We ran r2SCAN with a full core hole on an O atom (neighbours Ga at 1.83 Å (which has 5 O), Ga at 1.86 Å (5 O), In at 2.17 Å (6 O)) in amorphous indium-gallium oxide (1:2 In:Ga) (melt-quench model no. 6, without defects, 1 eV smearing, energy calibration from the experimental ZnO peak position) (remark: such values missed their lab check; a learned potential made the glass) and found that its O K-edge XANES onset energy at σ = 0.25 Mb is 532.30 eV, its centroid energy of the O K-edge absorption spectrum between 528 and 548 eV is 538.99 eV, its E_peak (O K-edge XAS, peak 1 of 2) is 534.2 eV and its energy position of oxygen K-edge XANES peak 2 of 2 is 539.2 eV.
We ran DFT-r2SCAN on He trapped at a vacancy of Si in RuSi (Pm-3m) (He next to 8 Ru and 6 Si) and found that its QTAIM atomic charge q(He) is -0.09 e and its He Bader volume is 4.8 Å³.
We ran r2SCAN+rVV10 on a gain peak (mostly the antisymmetric C-H stretch of CH3 bonded to O; the lower in wavenumber of 2 such) in the infrared difference spectrum (after less before, reacting groups only, field normal to the surface, 20 cm-1 line width) of the step Si-H* + SiPh(OMe)3 → Si-SiPh(OMe)2* + MeOH on Si(100)-(2×1)-H phase with all dimers doubly occupied as H–Si–Si–H (cell area 1.2 nm²) (remark: not checked against measurements; the product may have lower forms) and found that its height-matched single-line IR intensity gained per simulation cell is 6.0 km/mol.
When interstitial C near the interface of Al2O3 on 4H-SiC(0001) (4.4 Å into the amorphous Al2O3 from interface 2, the C face, (000-1), of 4H-SiC against Al2O3, bonded to 1 Al + 2 O at charge +2, bonded to 3 Al + 1 O at charge -2) is calculated with HISS (remark: one site in one model; includes a wider rearrangement of the stack; not converged with the cell's size; the same calculation in HSE06 missed its lab check), the effective Hubbard correlation energy U of the defect at charge +1 is -0.94 eV and the effective Hubbard correlation energy U of the defect at charge 0 is 0.80 eV.
We ran rev-vdW-DF2 with HSE06 band edges on Sb incorporated on the Al sublattice (Sb_Al) in luzonite-type Ga0.75Al0.25As (ordered alloy, elemental reference states for all atomic chemical potentials) (remark: not checked against measurements) and found that its E_form (E_F at midgap) is 2.78 eV and its energetically most favorable charge state, Fermi level halfway between VBM and CBM is 1 e.
We ran DFT-HSE06 on a complex of Zn incorporated on the Al sublattice and Li incorporated on the Al sublattice (Zn_Al–Li_Al) in AlN (aluminum nitride) (charge -1, spin 1, about Cs symmetry, nucleus: N with 3 Al at 1.85 to 1.86 Å and 1 Zn at 2.04 Å, 5.19 Å from the atom with the most spin) and found that its isotropic part of the nitrogen-14 hyperfine tensor is 3.69 MHz, its ¹⁴N anisotropic hyperfine constant b (A∥ = a + 2b) is 2.22 MHz, its ¹⁴N NQCC is 1.00 MHz, its quadrupolar asymmetry parameter η_Q is 0.01, its ∫(ρ↑ − ρ↓) dV over the atom's Voronoi cell is 0.082 electrons and its s-orbital spin population in the atom's PAW sphere is 0.004 electrons.
We ran harmonic transition-state theory on RPBE//rev-vdW-DF2 on the reaction Ru(acac)2(CO)2* → Ru(acac)(CO)2* + acac* on Al-terminated RuAl(100) precovered with 14.9 Al per nm² (1.61 nm² cell, acac: acetylacetonate) (remark: the program warned about an electronic state; an adsorbed state may be short-lived; the layer is metastable; DFT didn't follow the whole path; may be too fast, as any rise to the separated fragments isn't counted; the reactant is unbound in this method, so this means little) and found that its log10 k_fwd (s⁻¹) at 200 °C is 11.2, its log10 k_fwd (s⁻¹) at 300 °C is 11.5 and its log10 k_fwd (s⁻¹) at 400 °C is 11.8.
When the etch step *TiI2 + *I → TiI3(g) (the Ti is an adatom, and takes I from the terrace) on Ti(0001) with 3.4 I/nm² on the terrace (1.19 nm² surface cell) is calculated with r2SCAN+rVV10 (remark: not checked against measurements; r2SCAN+rVV10's magnetism here may be an artefact), the ΔE_reaction (product adsorbed, most stable form found) is 0.05 eV.
We ran rev-vdW-DF2 on the transition state for diffusion of S into the Si/Ti-terminated C54-TiSi2(131) surface (axes a < b < c, 1.4 S atoms/nm², between its most stable site on the surface and that 2.15 to 4.3 Å deep) (remark: the saddle leads to a state with a displaced host atom) and found that its largest shift in a host atom's position is 1.97 Å and its elastic energy of the host crystal is 4.38 eV.
We ran r2SCAN+rVV10 on the reaction O-SiH2(OH)* + H2O → O-SiH(OH)2* + H2 (co-reactant's ligand exchange; following O-H* + SiH2(NEt2)2 → O-SiH2(NEt2)* + HNEt2 and then O-SiH2(NEt2)* + H2O → O-SiH2(OH)* + HNEt2; the grafted Si is bonded to one O of the surface) on α-cristobalite SiO2(101) with 4.9 single silanols per nm² (1.63 nm² cell) (remark: not checked against measurements) and found that its pre-reaction adsorption energy (negative = energetically favorable) is -0.77 eV, its E(separated products) − E(separated reactants) is -1.29 eV, its energy of the adsorbed products relative to the separated reactants, prior to desorption is -1.35 eV and its desorption energy of the gas-phase product is 0.06 eV.
When an I atom (in HfI3; bonded to Hf; accepting an H bond from O; one of 3 alike) of the adsorbed product of the step O-H* + HfI4 → O-HfI3* + HI on hydroxylated (0001) surface of α-Al2O3 with a bridging OH density of 15.3 nm⁻² (areal coverage of 0.73 per square nanometer) is calculated with PBEsol ΔSCF on r2SCAN+rVV10 geometries (remark: its lab check passed, but had no case like this; the product may have lower forms), the I 3d5/2 core-level binding energy (CLBE, from the surface's pre-adsorption vacuum level, aligned to one measured peak) is 623.42 eV.
When an N atom (bonded to 2 C and Hf) of intact adsorbed Hf(NEtMe)4 on adsorbate-free W(110) (areal coverage of 0.67 per square nanometer) is calculated with r2SCAN ΔSCF on r2SCAN+rVV10 geometries (remark: not checked against measurements), the initial-state part of the N 1s shift (relative to N bonded to 2 C and Hf in gaseous Hf(NEtMe)4, after adding the adsorbate-free surface's work function) is 1.77 eV.
We ran harmonic transition-state theory on RPBE//rev-vdW-DF2 on the reaction Ni(CO)4* → Ni(CO)3* + CO* on Al-terminated Ni2Al3(10-11) (remark: a bond is so stretched that an adsorbate may be little more than its pieces) and found that its 300 °C reverse rate constant per site at unit coverages, log10(k/s⁻¹) is 2.8.
When an added Pt atom in a-W64B20N16 (initially placed in the largest voids and relaxed, averaged over sites) is calculated with PBEsol on r2SCAN geometries (remark: the same calculation in r2SCAN missed its lab check; a learned potential made the glass; other atoms move most in some hops; some hops end in hardly any well; single hops understate the barrier to diffusion), the lowest single-hop migration barrier is 2.26 eV and the transition-state solution energy for the easiest hop, relative to bulk platinum is 2.51 eV.
We ran TASK on a Ge dangling bond (backed by two Ge and one Si) with added OH near the interface of SiO2 on relaxed Si0.25Ge0.75(001) (within Si0.25Ge0.75, 0.5 Å from interface no. 2) (remark: one site in one model; one charge is only metastable; a lower structure may be missing; the passivant doesn't stay bonded at the defect; the defect moves or rebonds away from this site; its rebonding leaves an atom further out short of a bond; the same calculation in HSE06 missed its lab check) and found that its trap energy E_T − E_V for the 0/-2 transition, with respect to the Si0.25Ge0.75 valence band is 0.99 eV.
When an In atom (bonded to 6 O; to 5 O without the defect; 3.15 Å from the defect) at interstitial H (charge -1; as a hydroxyl; nearest metals Zn at 2.3 Å, In at 2.4 Å, In at 2.5 Å, In at 3.0 Å and In at 3.2 Å) in amorphous In-Ga-Zn oxide (In:Ga:Zn = 3:1:1) is calculated with DFT-r2SCAN (remark: such values missed their lab check, which had only other elements; a learned potential made the glass; it may ionize in a larger cell; metals trap two of the electrons, and in HSE06 such forms are almost never as stable as charge +1; the sign means little, as η is near 1), the C_Q(¹¹⁵In) is 313 MHz and the η_Q is 0.90.
We ran r2SCAN+rVV10 on a single F atom on free-standing monolayer 1H-WS2 with two S vacancies, one per face, as close together as possible (at the TS for diffusion through the layer) (remark: bonds of the sheet break open) and found that its total spin moment M_s is 1 μB, its magnitude of the largest atomic moment opposing the main one, in its PAW sphere is 0.80 μB and its magnitude of the largest atomic moment in its PAW sphere is 0.86 μB.
When an O atom (bonded to 4 In at 2.13 to 2.46 Å) in In-Ga-Zn oxide (amorphous, 10:1:1 metal atomic ratio) (pristine, quenched model 7) is calculated with HSE06 on r2SCAN geometries (remark: such values missed their lab check; a learned potential made the glass), the C_Q(¹⁷O) is -4.05 MHz.
We ran DFT-r2SCAN on Hf incorporated on the Zr sublattice (Hf_Zr) in ZrB2 (zirconium diboride) (P6/mmm) and found that its QTAIM atomic charge q(Hf) is 1.70 e, its Hf site moment, m(Hf) is 0 μB, its relaxation volume ΔV_rel is -1.2 Å³, its shortest hafnium-boron distance is 2.54 Å and its shortest hafnium-zirconium distance is 3.17 Å.
We ran PBEsol ΔSCF on r2SCAN geometries on F on O's site next to Sc on Hf's site in monoclinic HfO2 (P21/c) (charge 0, on the O site with 3 Hf at 2.04 to 2.14 Å, atom: Sc with 6 O at 2.05 to 2.31 Å and 1 F at 2.19 Å, part of the defect) (remark: such values missed their lab check, which had only other elements) and found that its Sc 2p binding energy minus that of scandium substituting for hafnium in charge state -1 is 0.50 eV.
When the reaction AlH2(iPr-amd)* → AlH2* + iPr-amd* on Al-terminated NiAl(100) (iPr-amd: N,N'-diisopropylacetamidinate) is calculated with harmonic transition-state theory on rev-vdW-DF2 (remark: this method missed its lab check on barriers; the barrier may be far too high, as the path may not begin at the reactant's lowest pose), the log10 k_fwd (s⁻¹) at 200 °C is 6.8, the log10 k_fwd (s⁻¹) at 300 °C is 8.0, the log10 k_fwd (s⁻¹) at 400 °C is 8.9, the 300 °C reverse rate constant per site at unit coverages, log10(k/s⁻¹) is 4.5 and the log10 of the reactive sticking probability at 300 °C is 0.0.
When atomic O_ads on the (111) face of Al (aluminum) (Fm-3m) (unreconstructed vicinal (332) surface, close-packed B-type steps (triangular microfacet), terrace width 13.1 Å, one O atom per 8.5 Å of step length) is calculated with r2SCAN+rVV10 on rescaled PBEsol geometries (remark: this method missed its lab check), the terrace-to-step segregation energy (lowest-energy site on each, positive for enrichment at steps) is -0.08 eV, the change in step energy per unit length on moving O from the terrace to the step is 9 meV/Å, the dilute-limit Boltzmann estimate of log10(best step site occupancy/best terrace site occupancy) at 25 °C is -1.3, the dilute-limit Boltzmann estimate of log10(best step site occupancy/best terrace site occupancy) at 200 °C is -0.8 and the dilute-limit Boltzmann estimate of log10(best step site occupancy/best terrace site occupancy) at 400 °C is -0.6.
We ran DFT-r2SCAN on interstitial He in Mo3Al (Pm-3n) (most stable site, He next to 3 Mo and 2 Al) and found that its energy quantum of the softest of the three localised helium vibrations with the host held fixed is 50 meV, its ħω_2 of He in the frozen host (ω_1 ≤ ω_2 ≤ ω_3) is 68 meV and its highest vibrational mode energy ħω of He (host atoms fixed) is 68 meV.
We ran r2SCAN on HSE06 geometries on a complex of Si incorporated on the Zr sublattice and C incorporated on the O sublattice (Si_Zr–C_O) in monoclinic zirconia (charge -1, spin 1/2, on the O site with 4 Zr at a mean 2.21 Å, about C1 symmetry, nucleus: Zr with 6 O at 2.03 to 2.35 Å and 1 C at 2.35 Å, 2.35 Å from the atom with the most spin) (remark: this charge is never the stable one) and found that its ⁹¹Zr quadrupole coupling constant C_Q is -35.1 MHz and its ∫(ρ↑ − ρ↓) dV over the atom's Voronoi cell is 0.020 electrons.
When a recoil event initiated on the sulfur sublattice of WS2 (tungsten disulfide) (2H, struck atom bonded to 3 W, 150-atom supercell, T = 0 K, r2SCAN+rVV10 lattice, kick direction near 3° off [0001], 47° from pointing at a bonded neighbour, straight-line path 0.2 Å from the S atom 3.1 Å in front) is calculated with r2SCAN molecular dynamics (remark: not checked against measurements; may be off, as a trajectory didn't conserve energy well; from the kinematics of one head-on collision with a free atom), the kinematic threshold energy E_th of incident H ions for any lasting lattice damage is 289 eV, the kinematic threshold energy E_th of incident He ions for any lasting lattice damage is 86.7 eV, the kinematic threshold energy E_th of incident B ions for any lasting lattice damage is 45.3 eV, the kinematic threshold energy E_th of incident F ions for any lasting lattice damage is 36.6 eV, the kinematic threshold energy E_th of incident Ar ions for any lasting lattice damage is 34.6 eV and the kinematic threshold energy E_th of incident As ions for any lasting lattice damage is 40.7 eV.
When a complex of P incorporated on the N sublattice and Be incorporated on the Ga sublattice (P_N–Be_Ga) in GaN (gallium nitride) (most stable geometry for each charge state) is calculated with DFT-r2SCAN (remark: not checked against measurements), the relaxation volume in charge state +1 with the Fermi level at the valence band maximum is 7.3 Å³, the V_rel (q = +1, E_F = CBM) is 13.0 Å³, the dE_f/dε_∥ ((001) biaxial strain, tension positive, charge state +1, E_F = E_VBM) is -97 meV/%, the strain sensitivity of the defect formation energy under [100] uniaxial tensile stress, signed minimum over orientations (q = +1, Fermi level at VBM) is -139 meV/% and the strain coefficient of the formation energy (tension positive) for uniaxial loading along [100] with free lateral relaxation, most positive over orientations, charge +1, Fermi level at E_V is 85 meV/%.
When an In atom (bonded to 6 O; 3.79 Å from the defect) at interstitial H (charge -1; as a hydroxyl; nearest metals In at 2.6 Å, Zn at 2.7 Å, In at 2.7 Å, Zn at 2.9 Å and Zn at 2.9 Å) in amorphous indium-zinc oxide (1:3 In:Zn) is calculated with LAK on r2SCAN geometries (remark: such values missed their lab check, which had only other elements; a learned potential made the glass; it may ionize in a larger cell; metals trap two of the electrons, and in HSE06 such forms are almost never as stable as charge +1; includes a lasting rearrangement of the glass), the C_Q(¹¹⁵In) is 234 MHz.
When a C atom (in C8H24N4Ta; bonded to 3 H and N; C-N 1.47 Å; one of 6 alike) of the adsorbed product of the step Ta(NMe2)5 → Ta(NMe2)4* + NMe2* on bare anatase-phase TiO2 (101) substrate (areal coverage of 0.86 per square nanometer) is calculated with HSE06 ΔSCF on r2SCAN+rVV10 geometries (remark: its lab check passed, but had no case like this; the product may have lower forms), the C 1s core-level binding energy (CLBE, from the surface's pre-adsorption vacuum level, aligned to one measured peak) is 290.80 eV.
We ran DFT-r2SCAN on an O atom (bonded to 2 In and 1 Ga; 2.83 Å from the defect) at an O vacancy (charge 0; the missing O was bonded to 1 In and 2 Ga; nearest metals In at 1.8 Å, Ga at 1.8 Å, Ga at 2.7 Å, Ga at 3.0 Å and In at 3.6 Å) in amorphous indium-gallium oxide (2:1 In:Ga) (remark: not checked against measurements; a learned potential made the glass; the structure isn't a minimum in HSE06; it may ionize in a larger cell; with the core hole its sign may differ) and found that its initial-state O 1s core-level binding energy shift relative to the O average in the defect-free film is -0.48 eV and its initial-state O 1s core-level binding energy shift relative to the same atom in the defect-free structure is 0.08 eV.
We ran LAK on r2SCAN geometries on an O atom (bonded to 1 In, 1 Ga and 1 Zn; 2.96 Å from the defect) at an O vacancy (charge +2; the missing O was bonded to 1 Ga and 3 Zn; nearest metals Zn at 2.0 Å, Zn at 2.5 Å, Zn at 2.8 Å, Zn at 2.8 Å and Ga at 3.0 Å) in In-Ga-Zn oxide (amorphous, 1:3:6 metal atomic ratio) (remark: such values missed their lab check; a learned potential made the glass; includes a lasting rearrangement of the glass) and found that its C_Q(¹⁷O) is 4.10 MHz.
When the gas-phase oxidative addition MoHCp(CO)2 + CH4 → MoH2(CH3)Cp(CO)2 is calculated with ωB97X-D3(BJ), the Hirshfeld partial charge on the Mo atom of the first reactant is 0.36 e, the r(C-H) for the reacting bond of reactant 2 is 1.10 Å, the MBO of the reacting C–H bond in reactant 2 is 1.00 and the q_Hirshfeld(C) in reactant 2 is -0.17 e.
When the reaction O-H* + InMe3 → O-InMe2* + CH4 (first ligand exchange) on GaAs(110) fully covered by OH on the top Ga sites and H on the top As sites, one per site (1.35 nm² surface cell) is calculated with transition-state theory on HSE06-D3(BJ)//r2SCAN+rVV10 (remark: r2SCAN+rVV10 missed its lab check on barriers), the lg(k/s⁻¹), adsorbed state → TS, at 300 °C is 6.8 and the lg(k/s⁻¹), adsorbed state → TS, at 400 °C is 7.7.